DFT results

When substitutional Zn on the Al site in wurtzite aluminium nitride (P6_3mc, no. 186) (direction-averaged, q = -1, n_def = 1e20 cm⁻³, carrier-phonon scattering not included) is calculated with HSE06 (partly with r²SCAN force constants) + T-matrix and Boltzmann transport (remark: the same calculation in r2SCAN missed its lab check on dopants that give free carriers; the defect's scattering is probably a little low), the 200 K lattice thermal conductivity is 254 W/mK, the 400 K lattice thermal conductivity is 126 W/mK and the 600 K lattice thermal conductivity is 87.2 W/mK.
We ran PBEsol (partly with r²SCAN force constants) + T-matrix and Boltzmann transport on interstitial Fe in cubic boron monoarsenide (1×10^20 uncharged defects per cm³, each with 2 unpaired electrons) (remark: the same calculation in r2SCAN missed its lab check; leaves out scattering by the defect's spin or reorientation; from a small supercell, whose images affect the defect strongly) and found that its 200 K lattice thermal conductivity is 214 W/mK, its 400 K lattice thermal conductivity is 120 W/mK and its 600 K lattice thermal conductivity is 92.1 W/mK.
We ran HSE06 (partly with r²SCAN force constants) + T-matrix and Boltzmann transport on V on C's site in 4H-SiC (P63mc) (4H polytype, quasi-cubic (k) C site, charge +3, V relaxed off the site, like an interstitial beside a vacancy, no free-carrier scattering, 1e20 defects/cm³, averaged over directions) (remark: the same calculation in r2SCAN missed its lab check on dopants that give free carriers; the defect's scattering is probably a little low; from a small supercell, whose images affect the defect strongly) and found that its 200 K lattice thermal conductivity is 253 W/mK, its 400 K lattice thermal conductivity is 114 W/mK and its 600 K lattice thermal conductivity is 80.1 W/mK.
We ran PBEsol (partly with r²SCAN force constants) + T-matrix and Boltzmann transport on substitutional Ge on the Ga site in zinc-blende gallium monoarsenide (F-43m, no. 216) (N_defect = 1e20 cm^-3, charge state +1, free-carrier scattering omitted) (remark: the same calculation in r2SCAN missed its lab check on dopants that give free carriers; the defect's scattering is probably a little low) and found that its 200 K lattice thermal conductivity is 54.8 W/mK, its 400 K lattice thermal conductivity is 24.6 W/mK and its 600 K lattice thermal conductivity is 15.3 W/mK.
When a substitutional vanadium dopant in diamond cubic elemental silicon (Fd-3m, no. 227) (1 × 10^20 defects per cm^3, each with charge -1 and 2 unpaired electrons, no phonon scattering by free carriers) is calculated with r²SCAN + T-matrix and Boltzmann transport (remark: this method missed its lab check on dopants that give free carriers; leaves out scattering by the defect's spin or reorientation), the 200 K lattice thermal conductivity is 127 W/mK, the 400 K lattice thermal conductivity is 65.9 W/mK and the 600 K lattice thermal conductivity is 45.7 W/mK.
We ran PBEsol (partly with r²SCAN force constants) + T-matrix and Boltzmann transport on substitutional Sb on the In site in cubic indium monoarsenide (F-43m, no. 216) (N_defect = 1e20 cm^-3, charge state +2, free-carrier scattering omitted) (remark: the same calculation in r2SCAN missed its lab check on dopants that give free carriers; the defect's scattering is probably a little low; the host's gap nearly or wholly closes in this functional) and found that its 200 K lattice thermal conductivity is 25.3 W/mK, its 400 K lattice thermal conductivity is 11.8 W/mK and its 600 K lattice thermal conductivity is 7.39 W/mK.
When α-aluminum(III) oxide (averaged over crystallographic directions) is calculated with HSE06 (partly with r²SCAN force constants) + Boltzmann transport (3- and 4-phonon and isotope scattering) (remark: not checked against measurements), the 200 K lattice thermal conductivity is 72.5 W/mK, the 300 K lattice thermal conductivity is 37.3 W/mK, the 400 K lattice thermal conductivity is 25.6 W/mK and the 600 K lattice thermal conductivity is 16.2 W/mK. In the lab, it shows a thermal conductivity of 36 W/(m K) (α, 298 K, dense).
We ran HSE06 (partly with r²SCAN force constants) + T-matrix and Boltzmann transport on substitutional In on the Al site in zinc-blende aluminium arsenide (neutral, defect concentration 1 × 10²⁰ cm⁻³) (remark: the same calculation in r2SCAN missed its lab check) and found that its 200 K lattice thermal conductivity is 54.2 W/mK, its 400 K lattice thermal conductivity is 31.6 W/mK and its 600 K lattice thermal conductivity is 22.5 W/mK.
We ran r²SCAN + T-matrix and Boltzmann transport on interstitial Ni in C (carbon) (Fd-3m, no. 227) (neutral, defect concentration 1 × 10²⁰ cm⁻³) (remark: this method missed its lab check) and found that its 200 K lattice thermal conductivity is 413 W/mK, its 400 K lattice thermal conductivity is 337 W/mK and its 600 K lattice thermal conductivity is 324 W/mK.
When substitutional Mg on the Ga site in wurtzite gallium mononitride (P6_3mc, no. 186) (direction-averaged, q = -1, n_def = 1e20 cm⁻³, carrier-phonon scattering not included) is calculated with PBEsol (partly with r²SCAN force constants) + T-matrix and Boltzmann transport (remark: the same calculation in r2SCAN missed its lab check on dopants that give free carriers; the defect's scattering is probably a little low), the 200 K lattice thermal conductivity is 247 W/mK, the 400 K lattice thermal conductivity is 116 W/mK and the 600 K lattice thermal conductivity is 77.0 W/mK.
When S on N's site in β-Si3N4 (P63/m) (2c (on the threefold axis) N site, charge +1, no free-carrier scattering, 1e20 defects/cm³, averaged over directions) is calculated with HSE06 (partly with r²SCAN force constants) + T-matrix and Boltzmann transport (remark: the same calculation in r2SCAN missed its lab check on dopants that give free carriers; the defect's scattering is probably a little low; this method makes the pure crystal's conductivity far too high), the 200 K lattice thermal conductivity is 190 W/mK, the 400 K lattice thermal conductivity is 91.8 W/mK and the 600 K lattice thermal conductivity is 61.4 W/mK.
We ran r²SCAN + T-matrix and Boltzmann transport on W on B's site in BN (F-43m) (neutral, 1 unpaired electron, 1e20 defects/cm³) (remark: this method missed its lab check; leaves out scattering by the defect's spin or reorientation; the force constants are rough) and found that its 200 K lattice thermal conductivity is 257 W/mK, its 400 K lattice thermal conductivity is 242 W/mK and its 600 K lattice thermal conductivity is 217 W/mK.